* HfNi6Ga6 in Immm: DFT (r2SCAN) Hf-5d N(EF) per eV per Hf atom 0.88, Ni-3d N(EF) per eV per Ni atom 0.60, Ga-4s N(EF) per eV per Ga atom 0.036, Ga-4p N(EF) per eV per Ga atom 0.32